DFT results

Crystal & Space group & System & Theory & Remark & Result & lab value \\
\hline
SnGe$_4$Si & #8 & (010) facet, H-terminated 6.1 Å slab & GGA-PBEsol & - & surface energy relative to the bulk and H2 molecules 0.306 J/m² & - \\
BaAg2BiP & P4/nmm & Au substituting for Ag (4-fold site), 1 in 16 & mBEEF & - & density of states within about 0.4 eV of the Fermi level 0.243 states/eV per atom & - \\
Bi$_2$Sb$_4$S$_4$Te$_5$ & #8 & free-standing 2D crystal, layer number N = 1 & PBEsol+D3 & - & ionization energy 5.08 eV & - \\
wurtzite InN & P63mc & (10-10) surface, 6.1 Å film & HSE & - & theoretical smallest direct gap 1.340 eV & bulk InN (P63mc): band gap 0.67 eV (direct) \\
ScVSb (scandium vanadium antimonide) & - & (001)-oriented slab, ≈13-Å-thick layer with the outermost Sc substituted by Y, indices in the ordered crystal's lattice basis & r²SCAN & doubtful & work function 3.40 eV & - \\
CsNaPtAs$_2$ (cesium sodium platinum arsenide) & #63 & - & HSE & - & theoretical smallest direct gap 1.617 eV & - \\
Nb$_3$CN$_2$ & #36 & neutral Nb vacancy defect (next to 1 C and 5 N), supercell size: 24 atoms, reference: pure elements & r²SCAN & - & formation energy 3.03 eV & - \\
ScZrP$_2$ (scandium zirconium phosphide) & #166 & - & PET-OMAD-S (machine-learned potential) & - & shear modulus (Hill average) 65.02 GPa; Young's modulus (Hill average) 165.2 GPa; elastic constant C11 203.7 GPa; elastic constant C12 64.35 GPa; elastic constant C13 92.96 GPa; elastic constant C33 172.7 GPa & - \\
Li-Ta-Ir-Al compound LiTaIrAl & #216 & (110) facet, thickness t = 10.8 Å & HSE & - & theoretical band gap 0.00 eV & - \\
SrIn$_2$Ge$_2$O$_8$ & #147 & - & r²SCAN & - & density 4.453 g/cm³; mean distance to the nearest neighbour 1.844 Å; lattice constant a 5.578 Å; lattice constant c 8.172 Å; mean distance from In to its 4 nearest neighbours 2.048 Å & - \\
Mg-Al compound Mg$_5$Al$_9$ & #166 & - & SG4 & - & density of states within about 0.4 eV of the Fermi level 0.416 states/eV per atom & - \\
InAl4P5 & I-4m2 & - & HSE & - & theoretical widest gap near the Fermi level 2.221 eV; theoretical gap between filled and empty levels 2.221 eV & - \\
LaFe$_2$Si (lanthanum iron silicide) & #160 & neutral Si-on-Fe antisite (site 1 of 2), supercell size: 32 atoms, reference: pure elements & PET-OMat-S (machine-learned potential) & - & formation energy -1.06 eV & - \\
Ta-Ru compound Ta$_5$Ru & #123 & - & r²SCAN & - & volume 17.2 Å³/atom & - \\
HfTiGe (hafnium titanium germanide) & #129 & - & r²SCAN & - & lattice constant a 3.797 Å; lattice constant c 7.346 Å & - \\
Ag2GaSnSe4 & I-4 & Mn substituting for Ag (site 1 of 2), 1 in 10 & HSE & - & substitution energy -1.50 eV & - \\